Computed values

At the r2SCAN+rVV10 level, a 5-layer stack of MoS2 in AbA BcB AbA BcB CaC stacking (sites lettered from the bottom, anions in capitals) (remark: not checked against measurements) shows a conduction band minimum relative to the vacuum above (at K) of -4.499 eV, a share of the conduction band minimum on layer 1 from the bottom of 0.00 %, a share of the conduction band minimum on layer 2 from the bottom of 0.00 %, a share of the conduction band minimum on layer 3 from the bottom of 100 %, a share of the conduction band minimum on layer 4 from the bottom of 0.00 % and a share of the conduction band minimum on layer 5 from the bottom of 0.00 %. According to rev-vdW-DF2 with spin-orbit coupling, a 5-layer stack of BN in Ab Ca Ab Ca Ac stacking (sites lettered from the bottom, anions in capitals) (remark: not checked against measurements) has a conduction band minimum relative to the vacuum above (at M) of -1.753 eV, a share of the conduction band minimum on layer 1 from the bottom of 5 %, a share of the conduction band minimum on layer 2 from the bottom of 16 %, a share of the conduction band minimum on layer 3 from the bottom of 48 %, a share of the conduction band minimum on layer 4 from the bottom of 24 % and a share of the conduction band minimum on layer 5 from the bottom of 7 %.